rev-vdW-DF2 predicts that the reaction MoCp(CO)3* → MoCp(CO)2* + CO* on Mo(110) (remark: this method missed its lab check) has a reaction barrier measured from the adsorbed reactant of 0.48 eV.